Calculated properties

(110) SnRhZrLi surface in F$\bar{4}$3m, 9.0 Å film by PBEsol+DMFT -> theoretical bandgap 0.00 eV
Ga$_{2}$InTe$_{2}$Se in Cm by HSE06+D3 -> theoretical bandgap 1.62 eV
ordered Hf$_{0.75}$Ti$_{0.25}$S$_{1.25}$Se$_{0.75}$ in Cm, two-dimensional (2D) nanosheet, 1 layer by rVV10 -> theoretical bandgap 0.52 eV
Sr2Ni2As2N in C2/m, (010) surface, 5.9 Å film by r2SCAN+rVV10 -> theoretical bandgap 0.00 eV
(010) Ca$_{6}$S$_{5}$ surface in C2/m, 17.9 Å film by SOGGA -> theoretical bandgap 0.19 eV
Nb3Ge2 in P4/mbm, (100) surface, 6.8 Å film by HSE06 hybrid DFT -> theoretical bandgap 0.00 eV
ordered Cu$_{2}$Hf$_{0.5}$Zr$_{0.5}$Se$_{3}$ in Pm by PBE0 -> theoretical bandgap 1.78 eV
SnSi2Ge3 in Cmc21, (010) surface, 10.5 Å film, hydrogen-capped by DFT (PBEsol) (remark: doubtful: the gap is so narrow that the bands may be crossed or inverted) -> theoretical bandgap 0.05 eV
MoKRbCl$_{4}$Br$_{2}$ in C2 by DFT (PBEsol) -> theoretical bandgap 0.00 eV
PdPtGe in I-4m2, (100) surface, 7.9 Å film by r2SCAN+SOC -> theoretical bandgap 0.00 eV
(10$\bar{1}$0) Au$_{2}$YMg surface in P6$_{3}$/mmc, 12.0 Å film by DFT (PBEsol) -> theoretical bandgap 0.00 eV
SrCa2P2 in P-3m1 by B3LYP -> theoretical bandgap 2.89 eV